DFT results

According to r²SCAN, Zr on C's site in 3C-SiC [F-43m] has a net atomic charge of Zr from Bader analysis, defect charge state +4 of 1.48 e, a net atomic charge of Zr from Bader analysis, defect charge state +3 of 1.41 e, a net atomic charge of Zr from Bader analysis, defect charge state +2 of 1.29 e, a net atomic charge of Zr from Bader analysis, defect charge state +1 of 1.12 e and a net atomic charge of Zr from Bader analysis, defect charge state 0 of 0.94 e.
At the HSE06 on r2SCAN geometries level, a Zn atom (bonded to 5 O at 2.01 to 2.21 Å) in amorphous oxide with a metal composition of In:Ga:Zn = 5:1:3 (defect-free, quenched sample 1) (remark: such values missed their lab check; a learned potential made the glass) shows a ⁶⁷Zn C_Q of 13.8 MHz.
At the PBEsol on HSE06 geometries level, the model's 5 N atoms bonded to three Ga and one Si in the GaN in a stack of (0001) GaN capped with Al2SiO5 (remark: atoms' shifts narrowly missed their lab check; one small model of the interface) shows a mean initial-state N 1s core-level shift (CLS), referenced to the average BE inside the GaN of 0.00 eV, a minimum initial-state N 1s core-level shift relative to the mean line inside the GaN of -0.29 eV and a maximum initial-state N 1s binding energy shift relative to the average line inside the GaN of 0.49 eV.
At the rev-vdW-DF2 level, CHCHCHCO* + O* → CCHCHCO* + OH* on Ru(0001) shows a C-H separation at the saddle point for the dissociating bond of 1.48 Å, a hydrogen-oxygen distance in the activated complex (bond being formed) of 1.30 Å, an abs(ν_imag) at the TS, rigid slab of 1622 cm-1, a total net Bader charge of the adsorbed species in the TS geometry of -1.67 e and an E_ZPE(TS) − E_ZPE(IS) of -0.13 eV.